First-principles data

Calculations on the (Al_Hf–W_Hf) defect complex in monoclinic hafnia [P2_1/c] (charge -1, spin 1, about C1 symmetry, nucleus: Hf with 7 O at 2.02 to 2.32 Å, 3.35 Å from the atom with the most spin) with HSE06 (remark: hardly checked against measurements for such a metal; the isotropic part lacks core polarization) yield an isotropic ¹⁷⁷Hf hyperfine coupling a of 5.85 MHz and an axial ¹⁷⁷Hf hyperfine coupling b (A∥ = a + 2b) of -0.18 MHz.